ZnCa3 (space group #62), (010) slab, 9.9 Å thick film | hybrid DFT (HSE06) | calculated bandgap energy 0.00 eV
Mg2Co3Ga, (10-10) film, about 8 Å thick (on the ordered crystal's own axes), with Cu for the outermost Co | hybrid DFT (HSE06) | calculated bandgap energy 0.00 eV
Pb2CdS3 (space group Imm2) | hybrid DFT (HSE06) | calculated bandgap energy 1.33 eV
Ga4NiCo2Ir (space group #166), (10-10) slab, 3.6 Å thick film | DFT (r2SCAN) | calculated bandgap energy 0.00 eV
Cd2OSe (space group #62) | hybrid DFT (HSE06) | calculated bandgap energy 0.46 eV
AlZnPdBa (space group #160) | hybrid DFT (HSE06) | calculated bandgap energy 0.00 eV
SbP (space group R3m) | HSE06+D3(BJ) | calculated bandgap energy 0.00 eV
Pb3S2I2, (110) film, about 12 Å thick (on the ordered crystal's own axes), with Ge for the outermost Pb | HSEsol | calculated bandgap energy 2.38 eV
Ag2Au7 (space group #162), (0001) slab, 14.2 Å thick film | DFT (PBEsol) | calculated bandgap energy 0.00 eV
Ag2Ga2SSe3 (space group C2) | HISS | calculated bandgap energy 2.04 eV
Hf4Ca3SrSb8 (space group #166) | DFT (r2SCAN) | calculated bandgap energy 0.00 eV
AlCuPtMn (space group #216), (110) slab, 6.4 Å thick film | hybrid DFT (HSE06) | calculated bandgap energy 0.00 eV
Hf2MoPd (space group P4/mmm), (110) surface, 4.7 Å film | hybrid DFT (HSE06) | calculated bandgap energy 0.00 eV
Cd2Si2SbPAs2 (space group C2) | vdW-DF-C09 | calculated bandgap energy 0.52 eV
Rh5V (space group #65), (010) slab, 16.9 Å thick film | DFT (r2SCAN) | calculated bandgap energy 0.00 eV
MoWTi2C4 (space group #160), (11-20) slab, 7.6 Å thick film | hybrid DFT (HSE06) | calculated bandgap energy 0.00 eV
CoFe7Mn2 (space group #1) | BEEF-vdW | calculated bandgap energy 0.00 eV
Rh3Ru4 (space group #176), (0001) slab, 8.5 Å thick film | HSE12 | calculated bandgap energy 0.00 eV
NiPt2PdGe2 (space group #156), (11-20) slab, 4.0 Å thick film | hybrid DFT (HSE06) | calculated bandgap energy 0.00 eV
Zn4CdSe4Te (space group #5) | hybrid DFT (HSE06) | calculated bandgap energy 1.59 eV
AlTaY (space group #129), (100) slab, 10.1 Å thick film | HSE12 | calculated bandgap energy 0.00 eV
Ti3C2O (space group #12), (010) slab, 9.1 Å thick film | DFT (r2SCAN) | calculated bandgap energy 0.00 eV
CuLaO3 (space group #57), (100) slab, 8.0 Å thick film | DFT (PBEsol) | calculated bandgap energy 0.61 eV
Pb10TeSSe8 (space group #2) | SCAN0 | calculated bandgap energy 1.57 eV
Ag2Ba4O (space group #11), (100) slab, 14.6 Å thick film | BEEF-vdW | calculated bandgap energy 0.00 eV
Ca2Pd6Si (space group R-3m) | HISS | calculated bandgap energy 0.00 eV
Cu3Ag (space group #166) | AM05 | calculated bandgap energy 0.00 eV
Hf2CSb (space group #194), (11-20) slab, 8.4 Å thick film | r2SCAN+SOC | calculated bandgap energy 0.00 eV
ZnPt2Sc (space group #119) | DFT (r2SCAN) | calculated bandgap energy 0.00 eV
palladium monoselenide, thin film exposing the (11-20) face, ≈11 Å thick, Se → Te substitution at the outermost Se sites | optB88-vdW | calculated bandgap energy 0.00 eV
Al2Se3 (space group Imm2), (110) surface, 18.1 Å film | hybrid DFT (HSE06) | calculated bandgap energy 2.99 eV [experiment: bulk Al2Se3 (defect wurtzite, P63mc): band gap 3.1 eV (300 K)]
TlLi2AsI6, thin film exposing the (11-20) face, slab thickness of about 11 Å, indexed in the ordered cell, I atoms nearest the surface replaced with Cl | HSE12 (remark: doubtful: a label or description may not fit the structure that was computed) | calculated bandgap energy 2.68 eV